Computed values

Task: estimate the a learned potential, Reuss's bound at 300 K, on a structure that the potential relaxed and DFT didn't result for Zn₃Cd₄Tm₂ (space group C2/m, monoclinic).
Answer: Reuss-averaged bulk modulus BR at 300 K (ML potential) 65.8 GPa